Computed values

crystal, space group, case, expt., functional, remark, result
WMoS4, P-6m2, -2% biaxial strain in the (0001) plane, -, PET-OMat-S+D3(BJ) (machine-learned potential), -, volume per atom 17 Å^3/atom
SrZrO3 (SZO), "I4/mcm, no. 140", in the BaZrO3 lattice, -, HSE06@PBE, -, "computed direct gap E_g,dir 5.304 eV"
β-Zr2N2S, -, -, -, DFT-PBEsol, -, orientationally averaged effective hole mass (harmonic average) 0.445 m0
wurtzite ZnSe, P63mc, "+1.5% biaxial strain in the (0001) plane, other dimensions held", -, DFT-PBEsol, -, lowest zone-centre optic mode frequency (negative when imaginary) 51.24 1/cm
ZnCdMgO3, "Cm, no. 8", +4.5% shear deformation between [010] and [001], -, SevenNet-l3i5 (machine-learned potential), without LO-TO splitting, highest phonon wavenumber at q = 0 (without LO–TO splitting) 523 1/cm
V2Zr3N5, "Immm, no. 71", -, -, LAK, -, magnetic moment 0.5 μB per atom
AlSbFe2O6, "R3, no. 146", -, -, PET-OMat-S (machine-learned potential), -, lowest zone-centre optic mode frequency (negative when imaginary) 143.6 1/cm
ordered Ge0.75Si0.25, "P3m1, no. 156", -, -, MACE-MPA-0 (machine-learned potential), -, heat of formation 0.0 eV atom⁻¹
CuNiCo, "C2, no. 5", "-4.5% biaxial strain parallel to (010), zero out-of-plane strain", -, DFT-PBEsol, -, average nearest-neighbor distance ⟨d_NN⟩ 2.360 Å; shortest Co nearest-neighbour distance 2.345 Å; longest Co bond length in the first coordination shell 2.504 Å
Sn2PbSrO6, "Amm2, no. 38", -, -, DFT-PBE, -, heat of formation -1.8 eV atom⁻¹
AuKCl2, "Amm2, no. 38", -, -, DFT-PBEsol, -, heat of formation -0.8 eV atom⁻¹
Ta3Co2Rb3O12, "P-62m, no. 189", -, -, PBE+U, -, maximum atom-resolved spin moment 2.860 μ_B
La2Ba3S6, "I4/mmm, no. 139", -, -, DFT (r2SCAN), doubtful, electron band mass 0.44 m0
H2SeO3, "P1, no. 1", at a pressure of 4 GPa, "H2SeO3 (orthorhombic, P212121) at ambient pressure: density = 3.004 g/cm³", r2SCAN+D3(BJ), -, cell parameter a 4.042 Å; cell parameter along the b axis 5.030 Å; lattice constant c 5.653 Å; mass per unit volume 3.845 g/cm³; average nearest-neighbor distance ⟨d_NN⟩ 1.206 Å; shortest O nearest-neighbour distance 0.993 Å
W3CrRb2O12, "C2/m, no. 12", -, -, PBE+U, -, volume per atom 15 Å^3/atom
Ni3Pd3FeMn, "P4mm, no. 99", "(001) biaxial strain, ε = -1.5%", -, DFT-PBEsol, -, volume per atom 12 Å^3/atom
WAsF, P-6m2, -, -, rev-vdW-DF2, -, heat of formation -0.4 eV atom⁻¹
VTiS4, "P-3m1, no. 164", in the TiSnS4 lattice, -, DFT-PBE, -, magnetic moment 0.2 μB per atom
AlGa3In2Sb6, "Cm, no. 8", +3.6% shear deformation between [010] and [100], -, SevenNet-l3i5 (machine-learned potential), -, strain energy per atom 2.127 meV/atom; shear component of the stress tensor 0.591 GPa
ordered Ga0.5Al1.5S3, "R3, no. 146", -, -, PET-OMat-S (machine-learned potential), without LO-TO splitting, highest phonon wavenumber at q = 0 (without LO–TO splitting) 382 1/cm
delta2-molybdenum mononitride, -, "(10-10) biaxial strain, ε = +2.25%", unstrained MoN (hexagonal): density = 9.18 g/cm³ (theoretical density), DFT-PBE, -, lattice constant c 5.813 Å; mass per unit volume 8.798 g/cm³; average nearest-neighbor distance ⟨d_NN⟩ 2.197 Å; shortest N nearest-neighbour distance 2.197 Å; longest N bond length in the first coordination shell 2.209 Å; strain component in the direction normal to (10-10) -1.529 %
AlInScN3, "P-3m1, no. 164", "P-3m1 configuration, 17% heteroatomic pairs", -, PET-OMAD-S (machine-learned potential), -, elastic constant C44 115.2 GPa; highest zone-center phonon frequency of the computed cell 676.4 1/cm; ΔE relative to the P-3m1 ordered structure (33% unlike pairs) -8.586 meV/atom; Poisson's ratio (Hill) 0.234; longitudinal wave velocity of the polycrystalline aggregate 7.935 km s⁻¹; v_t (polycrystal) 4.675 km s⁻¹
D022-TiGa3, I4/mmm, -2% uniaxial strain along [110], -, PET-OMat-S (machine-learned potential), -, strain energy per atom 4.120 meV/atom; uniaxial tensile stress (negative in compression) -4.436 GPa
alpha-germanium telluride, "R3m, no. 160", "(0001) biaxial strain, ε = -0.8%", "unstrained GeTe (R3m): optical gap = 0.8 eV (crystalline, approximate absorption edge, probably Burstein-shifted above the true gap)", DFT-PBE, -, computed bandgap 0.5 eV
PbCl2, -, "sheet, +1% uniaxial strain along a shortest lattice vector", -, hybrid DFT (HSE06), -, CBM depth below vacuum 3.9 eV
AlYN2, "C2/m, no. 12", -, -, DFT (r2SCAN), -, "computed direct gap E_g,dir 1.004 eV"
ordered Ge0.5Si0.5O2, "P2_12_12, no. 18", "(100) biaxial strain, ε = +2.4%", -, GLLB-SC, -, "computed direct gap E_g,dir 4.822 eV"
BiPtDy, "F-43m, no. 216", "(001) biaxial strain, ε = -1%", -, PET-OMat-S (machine-learned potential), -, volume per atom 25 Å^3/atom
Cd5S2Se2Te, "I-4m2, no. 119", "(100) biaxial strain, ε = +1.5%", -, DFT-PBEsol, -, lattice constant c 30.64 Å; mass per unit volume 5.342 g/cm³; average nearest-neighbor distance ⟨d_NN⟩ 2.611 Å; shortest S nearest-neighbour distance 2.559 Å; longest S bond length in the first coordination shell 2.576 Å; strain component in the direction normal to (100) -1.431 %
TiZrBa2O6, "P4/mmm, no. 123", "(100) biaxial strain, ε = +0.5%", -, DFT-PBEsol, doubtful, orientationally averaged effective hole mass (harmonic average) 1.163 m0
SnSb2Se2Te2, "R-3m, no. 166", -, -, DFT (LDA), -, electronic density of states near the Fermi level (within about 0.2 eV) 0.279 states/eV per atom; Hill-averaged shear modulus G_H 22.98 GPa; Young's modulus (Voigt–Reuss–Hill average) 60.91 GPa; elastic constant C11 83.69 GPa; elastic constant C12 42.41 GPa; elastic constant C13 48.75 GPa
Pb4S3Se, R-3m, -, -, DFT-PBEsol, -, volume per atom 26 Å^3/atom